Computed values

[r²SCAN+rVV10//rev-vdW-DF2] the reaction SiH3CH3* → CH3* + SiH3* on Ru/Si-terminated CsCl-type RuSi(110) precovered with 3.1 PF3 per nm², 0.97 nm² cell (remark: the same calculation in rev-vdW-DF2 missed its lab check on clean surfaces' barriers; the surface itself rearranges): reverse barrier height, E_b,rev, from products at infinite separation on the surface = 0.61 eV, transition-state energy referenced to the vapor-phase reactant = -0.27 eV, transition-state energy relative to that on the clean surface, both referenced to the gas phase = 0.14 eV
[r²SCAN+rVV10//rev-vdW-DF2] decomposition of TaCl* to Ta* and Cl* on the (10-12) surface of TaSi2, Si-terminated and precovered with 5.2 Cl per nm², 1.53 nm² surface supercell (remark: the same calculation in rev-vdW-DF2 missed its lab check on clean surfaces' barriers; the surface itself rearranges; the barrier may be too high, as the path starts above the reactants' lowest state; the saddle has no imaginary mode on a rigid slab; the layer rearranges into a higher form than its reference, and a lower one may exist; the barrier may be too low, as DFT didn't follow the whole path): reverse barrier height, E_b,rev, from products at infinite separation on the surface = 1.94 eV